DFT results

DFT-r2SCAN predicts that MoSi2 (space group I4/mmm, #139) (C11b structure, in uniaxial strain normal to (100), lateral lattice held) has a strain energy (at 1.2% tensile strain) of 2.5 meV/atom, a strain energy (at 3% tensile strain) of 14.9 meV/atom, a strain energy (at 6% tensile strain) of 56.6 meV/atom, a strain energy (at 9% tensile strain) of 120.4 meV/atom, a strain energy (at 12% tensile strain) of 201.9 meV/atom and a strain energy (at 15% tensile strain) of 297.6 meV/atom. LAK + Boltzmann transport with a constant mean free path predicts that HfI3 (space group P63/mcm) (r2SCAN structure) (remark: not checked against measurements; without dispersion, so weakly bound layers or chains may lie too far apart) has a transverse orbital magnetoresistance Δρ/ρ (averaged over three axes, with field times mean free path at 100 T nm) of 0.62 %, a transverse orbital magnetoresistance Δρ/ρ (averaged over three axes, with field times mean free path at 1000 T nm) of 37 %, a longitudinal orbital magnetoresistance Δρ/ρ (averaged over three axes, with field times mean free path at 100 T nm) of 0.077 % and a longitudinal orbital magnetoresistance Δρ/ρ (averaged over three axes, with field times mean free path at 1000 T nm) of 2.7 %. DFT-HSE06 predicts that V_O with added N near the a-SiO2/a-InGaZnO4 interface (model 2) (5.7 Å into the amorphous SiO2 from interface 1) (remark: one site in one model; this method missed its lab check) has an isotropic N-14 hyperfine coupling of the atom with the most spin (charge state 0) of 22.5 MHz. r²SCAN-D4//PBE0-D3(BJ) predicts that the gas-phase reaction Hf(OMe)4(thf) → Hf(OMe)4 + THF (thf: tetrahydrofuran) (remark: not checked against measurements) has a bond dissociation enthalpy at 298 K of 52.7 kJ/mol. r²SCAN on HSE06 geometries predicts that F_O-Mg_Si in α-quartz SiO2 (space group P3221, #154) (charge 0, spin 1/2, about C1 symmetry, nucleus: F with 1 Si at 1.63 Å and 1 Mg at 1.95 Å, part of the defect, 2.98 Å from the atom with the most spin) (remark: HSE06, which gave the structure, may spread the hole too far; in a test radical the isotropic part was over 25% off the all-electron value) has an isotropic ¹⁹F hyperfine coupling a of -4.00 MHz and an axial ¹⁹F hyperfine coupling b (A∥ = a + 2b) of 1.80 MHz. ωB97M-V//r²SCAN+rVV10 predicts that the reaction N-Ti(NMe2)3* + NH3 → N-Ti(NH2)(NMe2)2* + HNMe2 (co-reactant's ligand exchange; following N-H* + Ti(NMe2)4 → N-Ti(NMe2)3* + HNMe2; the grafted Ti is bonded to one NH of the surface) on β-phase Si3N4(0001) with surface group densities of 6.0 nm⁻² (NH2) and 6.0 nm⁻² (NH) (1.50 nm² cell) (remark: not checked against measurements) has an adsorption energy before reaction (negative if bound) of -0.34 eV, a reaction energy (from the separated reactants to the separated products) of -0.01 eV and a reaction energy (from the separated reactants to the adsorbed products, before desorption) of 0.24 eV. r²SCAN with HSE06 band edges gives H on F's site in alpha-AlF3 (space group R-3c) (with the pure elements as reservoirs) (remark: not checked against measurements) a formation energy with Fermi level in mid gap of 5.24 eV and a most stable charge with Fermi level in mid gap of 0.00 e. DFT-r2SCAN gives one H atom captured in an O vacancy in a-InGaZnO_x (In:Ga:Zn = 3:1:2) (remark: a learned potential made the glass; not checked against measurements; leaves out levels buried in the valence band; some of its traps are shallow in r2SCAN, and may ionise in a larger cell) a standard deviation over sites of the filled Kohn-Sham defect level (charge -1) of 0.28 eV.